Computed values

r2SCAN meta-GGA gives Ta₅W₂ (C2/m) (-1.5% (001) biaxial strain, out-of-plane dimension fixed) a mean nearest-neighbour distance of 2.734 angstrom, a shortest W nearest-neighbour distance of 2.712 angstrom and a longest W bond length in the first coordination shell of 2.796 angstrom.